DFT results

## ordered Sn0.25Si0.75 [P-4m2, tetragonal], +3% uniaxial deformation along [100]
DFT (LDA) results
elastic strain energy: 7.566 meV/atom
longitudinal stress in uniaxial tension (+) or compression (−): 3.414 GPa

## CoWZrSi2 [I-4m2, tetragonal], -3% isotropic strain within the (110) plane
hybrid DFT (HSE06) results
remark: doubtful
elastic strain energy: 36.90 meV/atom
mean in-plane normal stress in the tension-positive convention: -13.67 GPa

## ordered Mg0.5Cd0.5O [R-3m, rhombohedral], +0.8% isotropic strain within the (0001) plane
DFT-PBEsol results
elastic strain energy: 1.072 meV/atom
mean in-plane normal stress in the tension-positive convention: 2.092 GPa

## AlCd2AgTe4 [I-42m, tetragonal], +1.5% isotropic strain within the (001) plane
DFT-PBEsol results
elastic strain energy: 1.902 meV/atom
mean in-plane normal stress in the tension-positive convention: 0.628 GPa

## delafossite CuInO2 [R-3m], +1.5% uniaxial strain along [11-20], other dimensions held
AM05 results
elastic strain energy: 1.511 meV/atom
longitudinal stress in uniaxial tension (+) or compression (−): 2.512 GPa

## Ga2AlP2As [I-4m2], -0.75% biaxial strain in the (001) plane
GFN1-xTB (tight binding) results
elastic strain energy: 0.798 meV/atom
mean in-plane normal stress in the tension-positive convention: -0.765 GPa

## ordered Hg0.375Zn0.625S0.625Se0.375 [P3m1, trigonal], +2.4% isotropic strain within the (0001) plane
DFT-PBEsol results
elastic strain energy: 8.234 meV/atom
mean in-plane normal stress in the tension-positive convention: 2.387 GPa

## CaKI2Br [P1, triclinic], +2% isotropic strain within the (001) plane
DFT (r2SCAN) results
elastic strain energy: 2.512 meV/atom
mean in-plane normal stress in the tension-positive convention: 0.478 GPa

## zircon-type hafnium orthosilicate, -2% uniaxial deformation along [110]
PET-MAD-S 1.6 (machine-learned potential) results
elastic strain energy: 2.223 meV/atom
longitudinal stress in uniaxial tension (+) or compression (−): -3.329 GPa

## Na2LaScSeS3 [Pm], -1% biaxial strain in the (010) plane
vdW-DF3-opt2 results
elastic strain energy: 1.444 meV/atom
mean in-plane normal stress in the tension-positive convention: -0.964 GPa

## LuScAs2O8 [I-4m2], +4.5% shear strain between [001] and [100]
DFT-PBEsol results
elastic strain energy: 5.697 meV/atom
τ: 3.362 GPa

## InAgGeSe4 [I-4, tetragonal], +0.5% uniaxial deformation along [001]
r2SCAN+D3(BJ) results
elastic strain energy: 0.057 meV/atom
longitudinal stress in uniaxial tension (+) or compression (−): 0.141 GPa